crystal & symmetry & method & formation enthalpy [eV per atom] & lab value \\
\hline
BiThO₃(IO₃) & #29 & r2SCAN+D4 & -1.97 & - \\
cubic perovskite lead hafnate & - & r2SCAN+rVV10 & -2.77 & - \\
Zr₃I₄Br₂ & #8 & vdW-DF-cx & -1.07 & - \\
SrGeSe2 & P21/c & r2SCAN+rVV10 & -1.29 & - \\
K₂ZnOsO₆ & #225 & DFT (r2SCAN) & -1.46 & - \\
AlPaWO₇ & #160 & DFT (r2SCAN) & -2.99 & - \\
ThRu₂B₂ & #70 & DFT (r2SCAN) & -0.64 & - \\
RaB₂S₄ & #15 & r2SCAN+rVV10 & -1.10 & - \\
sodium metaaluminate & #122 & DFT (r2SCAN) & -2.79 & NaAlO2 (Pna21): formation enthalpy = -1133 kJ/mol (298 K) \\
gamma-ZrH & P42/mmc & DFT (r2SCAN) & -0.49 & - \\
Sr₂YN₂ & #166 & DFT (PBEsol) & -1.06 & - \\
Li2ZnGeS4 & Pmn21 & hybrid DFT (HSE06) & -1.01 & - \\
tritin octafluoride & #14 & rev-vdW-DF2 & -2.46 & - \\
CsCuZrSe₃ & #63 & r2SCAN+rVV10 & -1.35 & - \\
ThAu₂P₂ & #141 & DFT (r2SCAN) & -0.73 & - \\
Pd₂ICl₃ & #1 & r2SCAN+rVV10 & -0.58 & - \\
Mg₂AsI & #166 & DFT (r2SCAN) & -0.93 & - \\
Ti2W3Tc & P4/mmm & DFT (PBEsol) & -0.20 & - \\
Ag2PtBr6 & R-3 & r2SCAN+rVV10 & -0.41 & Ag2PtBr6 (phase not stated): formation enthalpy = -398 kJ/mol (single crystal, 298 K) \\
BYF & #12 & DFT (r2SCAN) & -4.43 & - \\
rhodium ditelluride & #12 & r2SCAN+rVV10 & -0.48 & - \\
MgPd₂Zn & #123 & DFT (PBEsol) & -0.66 & - \\
Hf₂O₂(CO₃)F₂ & #38 & hybrid DFT (HSE06) & -2.92 & - \\
potassium chloride & #194 & DFT (r2SCAN) & -2.17 & KCl (Fm-3m): formation enthalpy = -435 kJ/mol (298 K) \\